First-principles data

crystal	case	method	remark	ΔE_sub of N relative to the most stable N state there [eV]	E(N_i) − E(most stable N state there) [eV]
N transport along the coincidence interface of Ir(111) with α-Al2O3(0001), Al-terminated	matched at 3:1 surface cells, rotated by 30°, Al2O3 strained by -1.1% and -1.1%	RPBE	the same calculation in r2SCAN missed its lab check; an idealized interface; the cell's two interfaces act on each other across the thin layer	0.83	0.00